When the cleavage of the Ga–As bond by aqueous HF2⁻ in the Ga(OH)2(H2O)-AsH2 cluster model of GaAs (3 further explicit waters, etchant at 1 mol/L, a path on which the metal first binds the new group) is calculated with ωB97M-V/C-PCM//B3LYP-D4 (remark: this method missed its lab check; includes the metal's uptake of water; the metal may hold too few waters), the G(first intermediate) − G(separated reactants) at 25 °C (intermediate with the bond intact and a new non-water group on the metal) is -27.5 kJ/mol and the relative free energy of the bond-intact second intermediate bearing a new non-aqua ligand on the metal (25 °C, sum of isolated reactants set to zero) is 9.0 kJ/mol.
When the ligand transfer F* + HfCl4 → Cl* + HfFCl3, which hands Cl to a top Si atom (originally bonded to 3 O and 1 F) on α-cristobalite SiO2(101) with an F coverage of 4.9 nm⁻² (1.63 nm² cell) is calculated with ωB97M-V//r2SCAN+rVV10 (remark: r2SCAN+rVV10 missed its lab check on barriers; a higher saddle may lie on the way), the intrinsic barrier from the adsorbed state is 0.98 eV, the energy of the transition state relative to the isolated reactants is 0.50 eV, the activation energy of the reverse reaction, measured from the adsorbed products is 0.71 eV and the maximum energy climb along the path through desorption, from any state to a later one is 0.98 eV.